- Zn$_2$SrP (I$\bar{4}$m2): DFT (PBEsol) elastic tensor component C$_{13}$ 36.12 GPa, elastic tensor component C$_{33}$ 104.1 GPa, elastic tensor component C$_{44}$ 14.76 GPa, free-carrier plasma energy averaged over all directions 3.871 eV, intraband plasma frequency ω$_p$ (E ∥ ab) 4.110 eV, ω$_p$ ∥ c 3.341 eV
- Al$_3$Ir$_2$Mn (P4/mmm): DFT (PBEsol) elastic tensor component C$_{13}$ 144.7 GPa, elastic tensor component C$_{33}$ 273.1 GPa, elastic tensor component C$_{44}$ 143.0 GPa, largest local magnetic moment (spin contribution) 1.623 Bohr magnetons, ν (Hill average) 0.264, longitudinal sound speed in the polycrystalline material 5.690 km/s
- ZrHfC (P3m1): GAM elastic tensor component C$_{13}$ 58.64 GPa, elastic tensor component C$_{33}$ 270.0 GPa, elastic tensor component C$_{44}$ 30.02 GPa, free-carrier plasma energy averaged over all directions 3.568 eV, intraband plasma frequency ω$_p$ (E ∥ ab) 4.057 eV, ω$_p$ ∥ c 2.298 eV
- InNa$_2$SbI$_6$ (R3): DFT (PBEsol) elastic tensor component C$_{13}$ 12.72 GPa, elastic tensor component C$_{33}$ 20.92 GPa, elastic tensor component C$_{44}$ 7.39 GPa, ν (Hill average) 0.357, longitudinal sound speed in the polycrystalline material 2.172 km/s, transverse wave speed c$_T$ in a polycrystalline solid 1.024 km/s
- SrLiAs (P6$_3$/mmc): SOGGA11 elastic tensor component C$_{13}$ 20.90 GPa, elastic tensor component C$_{33}$ 64.99 GPa, elastic tensor component C$_{44}$ 33.93 GPa, median optical transition energy 3.550 eV, ν (Hill average) 0.178, longitudinal sound speed in the polycrystalline material 4.793 km/s
- TiAg$_4$Te$_4$ (I$\bar{4}$2m): DFT (PBEsol) elastic tensor component C$_{13}$ 40.77 GPa, elastic tensor component C$_{33}$ 65.79 GPa, elastic tensor component C$_{44}$ 15.25 GPa, ν (Hill average) 0.357, longitudinal sound speed in the polycrystalline material 3.237 km/s, transverse wave speed c$_T$ in a polycrystalline solid 1.526 km/s
- Cd$_3$ZnTe$_3$Se (R3m): DFT (PBEsol) elastic tensor component C$_{13}$ 30.17 GPa, elastic tensor component C$_{33}$ 75.52 GPa, elastic tensor component C$_{44}$ 14.02 GPa, ν (Hill average) 0.341, longitudinal sound speed in the polycrystalline material 3.412 km/s, transverse wave speed c$_T$ in a polycrystalline solid 1.676 km/s
- K2AlInTe4 (I-42m): DFT-LDA elastic tensor component C$_{13}$ 11.27 GPa, elastic tensor component C$_{33}$ 65.64 GPa, elastic tensor component C$_{44}$ 13.49 GPa, ν (Hill average) 0.246, longitudinal sound speed in the polycrystalline material 2.997 km/s, transverse wave speed c$_T$ in a polycrystalline solid 1.740 km/s
- ScRbSe$_2$ (R$\bar{3}$m): DFT (PBEsol) elastic tensor component C$_{13}$ 25.42 GPa, elastic tensor component C$_{33}$ 83.34 GPa, elastic tensor component C$_{44}$ 28.19 GPa, ν (Hill average) 0.245, longitudinal sound speed in the polycrystalline material 4.183 km/s, transverse wave speed c$_T$ in a polycrystalline solid 2.429 km/s
- ZnSrSi$_2$N$_4$ (I$\bar{4}$): DFT (PBEsol) elastic tensor component C$_{13}$ 125.6 GPa, elastic tensor component C$_{33}$ 144.6 GPa, elastic tensor component C$_{44}$ 90.26 GPa, ν (Hill average) 0.307, longitudinal sound speed in the polycrystalline material 7.100 km/s, transverse wave speed c$_T$ in a polycrystalline solid 3.744 km/s
- PbMg$_2$SiAs$_4$ (I$\bar{4}$): hybrid DFT (HSE06) elastic tensor component C$_{13}$ 44.79 GPa, elastic tensor component C$_{33}$ 72.64 GPa, elastic tensor component C$_{44}$ 36.62 GPa, ν (Hill average) 0.295, longitudinal sound speed in the polycrystalline material 4.422 km/s, transverse wave speed c$_T$ in a polycrystalline solid 2.385 km/s
- Ag$_2$MgSiS$_4$ (I$\bar{4}$): DFT (PBEsol) elastic tensor component C$_{13}$ 59.15 GPa, elastic tensor component C$_{33}$ 82.51 GPa, elastic tensor component C$_{44}$ 21.28 GPa, ν (Hill average) 0.378, longitudinal sound speed in the polycrystalline material 4.822 km/s, transverse wave speed c$_T$ in a polycrystalline solid 2.133 km/s